DFT results

We ran anisotropic Eliashberg theory in PBEsol on rhombohedral Na4HgTlSb in No. 160 and found that its Tc obtained by solving the anisotropic Eliashberg equations is 0.9 K.
When orthorhombic BaCuScSeS2 in No. 63 is calculated with HSE06, the theoretical min. direct gap is 1.80 eV.
When CsCl-type CsF is calculated with r²SCAN+rVV10, the magnetic moment per atom is 0.0 μB/atom.
We ran r2SCAN on Rb3UTaO7 in Cmcm and found that its magnetic moment per atom is 0.0 μB/atom.
When NaLiTeO4 in P2/m is calculated with HSE06, the theoretical min. direct gap is 4.15 eV.
When BaBiPoTe2 in P4/nmm is calculated with r²SCAN+rVV10, the magnetic moment per atom is 0.0 μB/atom.
We ran r2SCAN on orthorhombic PtBeSi in No. 62 and found that its theoretical density is 10.19 g/cm³, its cohesive energy (E_coh) is 5.15 eV atom⁻¹ and its N(EF) is 0.259 per eV per atom.
When trigonal BiGeVO6 in No. 149 is calculated with r²SCAN+rVV10, the formation enthalpy is -2.0 eV atom⁻¹.